First-principles data

We ran r2SCAN+rVV10 on a C atom (bonded to 3 H and N; C-N 1.45 Å; one of 4 alike) of intact adsorbed Sn(NMe2)4 on clean Ru(0001) surface (surface coverage 0.99 nm⁻²) (remark: partly dissociated, with a bond stretched by over 18%; at best metastable, as a reacted form is lower) and found that its length of the shortest carbon–hydrogen bond is 1.10 Å, its largest bond length d(C–H) is 1.12 Å and its height along the surface normal, measured from the adsorbate-free slab's topmost heavy atom is 2.7 Å.
We ran r2SCAN+rVV10 on a C atom (bonded to 2 H and 2 C; one of 2 alike) of intact adsorbed BuOH on Mo(110) slab with a p(2×1) array of O adatoms in threefold-coordinated hollows (½ monolayer) (surface coverage 0.89 nm⁻²) and found that its length of the shortest carbon–hydrogen bond is 1.09 Å, its largest bond length d(C–H) is 1.10 Å, its C-C bond distance is 1.52 Å and its height along the surface normal, measured from the adsorbate-free slab's topmost heavy atom is 3.0 Å.